Simulation summary

HSE06 hybrid DFT gives a sheet of tin(II) iodide (SnI₂) an electron affinity χ of 3.56 eV.
HSE06 hybrid DFT predicts that a sheet of SnZnSSe (remark: doubtful) has an electron affinity χ of 4.47 eV.
GGA-PBE predicts that a sheet of In₃GaSe₃S (remark: doubtful) has an electron affinity χ of 4.39 eV.
r2SCAN+D3(BJ) gives a sheet of In6Se5S (-2% uniaxial strain along a shortest lattice vector) an electron affinity χ of 4.16 eV.
HSE06 hybrid DFT predicts that a sheet of Hf₆S₁₀TeSe (+2% in-plane biaxial strain) has an electron affinity χ of 4.72 eV.
GGA-PBEsol gives a sheet of As₄SSe₅ an electron affinity χ of 4.60 eV.
r2SCAN meta-GGA gives a sheet of WMoS₄ an electron affinity χ of 4.24 eV.
r2SCAN+rVV10 predicts that a sheet of CdNiCl4 has an electron affinity χ of 5.08 eV.
GGA-PBEsol predicts that a sheet of germanium selenide (GeSe) (-1.5% in-plane biaxial strain) has an electron affinity χ of 3.43 eV.
optB86b-vdW gives a sheet of WTiMoS₆ (in-plane uniaxial ε = -0.5%, ⊥ shortest lattice translation) an electron affinity χ of 5.93 eV.
r2SCAN meta-GGA predicts that a sheet of cadmium fluoride (CdF₂) (+3% in-plane biaxial strain) has an electron affinity χ of 4.41 eV.
LAK gives a sheet of bismuth oxyiodide (BiOI) (uniaxially strained by +3% along a shortest lattice vector, transverse dimensions unchanged) an electron affinity χ of 4.52 eV.